Computed values

According to r2SCAN+rVV10, polar orthorhombic (Pca21) Hf$_{0.5}$Zr$_{0.5}$O$_{2}$ with La on 6.25% of the cation sites and Ta on 6.25% of the cation sites ((001) growth plane, 0% biaxial strain, disorder represented by a single quasi-random Hf$_{14}$Zr$_{14}$La$_{2}$Ta$_{2}$O$_{64}$ supercell) has an effective coordination number of tantalum of 6.5, an average first-shell bond length of Ta of 2.045 Å, an effective coordination number of oxygen of 3.3 and an average first-shell bond length of O of 2.137 Å. At the ωB97M-V//ωB97X-D3(BJ) level, the gas-phase ion-pair formation e⁻ + Rh(hfac) → Rh⁺ + hfac⁻ + e⁻ (hfac: hexafluoroacetylacetonato) (remark: not checked against measurements; a ground state's spin is unsure; an atom's spin-orbit lowering may be too small) shows a thermochemical threshold at 0 K of 6.96 eV. According to CCSD(T)//ωB97X-D3(BJ), the gas-phase dissociative ionization e⁻ + La(OMe) → La⁺ + OCH3 + 2 e⁻ (remark: not checked against measurements; an atom's spin-orbit lowering may be too small) has a thermochemical threshold at 0 K of 10.72 eV. At the r2SCAN level, an O atom (bonded to 1 In, 1 Ga and 1 Zn at 1.80 to 2.06 Å) in a-InGaZnO$_{4}$ (quenched, defect-free, sample ID 3) (remark: such values missed their lab check; a learned potential made the glass) shows a nuclear quadrupole coupling constant C_Q of ¹⁷O of 5.57 MHz and an EFG asymmetry parameter η of 0.34. At the rev-vdW-DF2 level, the clean Ta(110) surface with adsorbed ethanol (molecular adsorbate, areal density 0.81 nm⁻²) (remark: the same calculation in r2SCAN+rVV10 missed its lab check; at best metastable, as a reacted form is lower in r2SCAN+rVV10) shows a binding energy to the surface (negative if bound) of -1.01 eV. At the PBE0-D3(BJ)//ωB97X-D3(BJ) level, the reactant complex for gas-phase abstraction from RhCl3 by SiH3 to give RhCl2 and SiH3Cl (doublet state) (remark: not checked against measurements; a ground state's spin is unsure) shows a ΔH(298 K) relative to separated reactants of -273.2 kJ mol⁻¹. According to B2GP-PLYP-D3(BJ)//ωB97X-D3(BJ), the gas-phase dissociative electron attachment e⁻ + Rh(OAc) → Rh⁻ + OAc (remark: not checked against measurements; an atom's spin-orbit lowering may be too small) has a thermochemical threshold at 0 K of 2.57 eV. At the PBE0-D3(BJ) on r2SCAN+rVV10 geometries level, the reaction Hf-N + H2O → Hf-OH + H-N of one molecule with one Hf-N bond in Hf$_{2}$Si$_{2}$O$_{5}$N$_{2}$ (amorphous) (at one 2.08 Å bond picked for a low transition state and for a low product, with the attacked Hf bonded to 3 N and 2 O, and the leaving N to 1 Si and 2 Hf at angles of 97° and 117° to the bond) (remark: a learned potential made the glass) shows a theoretical band gap at Γ of the host cell before the molecule is added of 4.85 eV and a theoretical supercell band gap at Γ with the unreacted molecule nearby of 4.81 eV. According to LAK on r2SCAN geometries, an O atom (bonded to 1 In and 3 Zn; 3.42 Å from the defect) at interstitial H (charge -1; as a hydroxyl; nearest metals Zn at 2.4 Å, Zn at 2.4 Å, Zn at 2.5 Å, In at 2.7 Å and In at 3.0 Å) in amorphous In-Zn oxide (In:Zn = 1:1) (remark: such values missed their lab check; a learned potential made the glass; it may ionize in a larger cell; metals trap two of the electrons, and in HSE06 such forms are almost never as stable as charge +1; the sign means little, as η is near 1) has a nuclear quadrupole coupling constant C_Q of ¹⁷O of 0.88 MHz. At the r2SCAN+rVV10 level, an α-PbO$_{2}$-type (TiO$_{2}$)_8 cell with 3 Ti → Te (SG P1, 1 SQS cell, unstressed) (remark: not checked against measurements; the α-PbO2-type cell is partly reconstructed; the α-PbO2-type cell's phonons weren't tested) shows a shortest lattice parameter of 4.895 Å, a length of the intermediate cell axis of 5.450 Å, a max(a, b, c) of 5.515 Å, a cell volume divided by the number of formula units of 36.43 Å^3 and a maximum atomic offset with respect to the ideal structure of 1.10 Å. According to r2SCAN, InGaZnO4 (R3m) with Al on 6.25% of the Zn sites (7.7×10²⁰ cm⁻³) (crystal with Ga and Zn in separate layers, periodic array of neutral dopants, at the undoped r2SCAN lattice, no spin-orbit coupling) (remark: the same calculation in HSE06 missed its lab check) has a theoretical ΔE$_{g}$ on doping (host-like band edges) of 0.031 eV. At the rev-vdW-DF2 on r2SCAN+rVV10 geometries level, the reaction Si-C + H2O → Si-OH + H-C of one molecule with one Si-C bond in amorphous SiBCN (hydrogen content 8 at.%, cell composition Si$_{28}$B$_{24}$N$_{54}$C$_{8}$H$_{10}$) (one typical bond, r(Si–C) = 2.01 Å, CN(attacked Si) = 2 N + 2 C, CN(leaving C) = 4 Si, θ at C = 91°, 115°, 117° relative to the bond) (remark: not checked against measurements; the glass is a bond-switching model; this glass's gap and easiest reactions may be those of defects) shows an energy of the pre-reaction complex relative to the gas-phase molecule and the bare glass of 3.85 eV.